{"compound": "a-Te0.43As0.3S0.16Ge0.11", "method": "r²SCAN+rVV10", "remark": "a learned potential made the glass", "electronic contribution to the dielectric constant": 12.6, "relative permittivity ε_r (static)": 19.4}
{"compound": "amorphous hafnium yttrium aluminum oxynitride (Hf0.6Y0.22Al0.18O1.309N0.327)", "method": "r²SCAN+rVV10", "remark": "a learned potential made the glass", "electronic contribution to the dielectric constant": 4.55, "relative permittivity ε_r (static)": 19.6}